- I41/amd Sn(100) on R3m BaTiO3(11-20): r2SCAN+rVV10 (remark: this method failed a lab check: work of separation) separation work 0.673 J/m2
- P-3m1 CaMg2Sb2(0001) on F-43m InP(110): r2SCAN+rVV10 separation work 0.824 J/m2, shortest nearest-neighbor distance across the interface 2.48 Å, interface dipole potential -0.876 eV
- SrZn2As2(0001) on a Rb2TeCl6(111) substrate: r2SCAN+rVV10 separation work 0.352 J/m2, shortest nearest-neighbor distance across the interface 2.90 Å, interface dipole potential 0.939 eV
- NdNbO4(110) on a BaTe(100) substrate: r2SCAN+rVV10 separation work 0.907 J/m2, shortest nearest-neighbor distance across the interface 2.64 Å, interface dipole potential -0.888 eV
- Sb2Se3(100) on an AlGaAs2(100) [zincblende (110)] substrate: r2SCAN+rVV10 separation work 0.436 J/m2, shortest nearest-neighbor distance across the interface 2.54 Å, interface dipole potential -0.689 eV
- Ba3Nb2O8(0001) on a 6H SiC(0001)B substrate: r2SCAN+rVV10 separation work 1.89 J/m2, shortest nearest-neighbor distance across the interface 1.66 Å
- YH2(110) on a Ta2N(10-10) substrate: r2SCAN+rVV10 separation work 2.71 J/m2, shortest nearest-neighbor distance across the interface 1.89 Å, contact potential difference (CPD) -2.46 eV
- Sb(0001) on a LaPd3(111) substrate: r2SCAN+rVV10 separation work 1.58 J/m2, shortest nearest-neighbor distance across the interface 2.64 Å, contact potential difference (CPD) 0.891 eV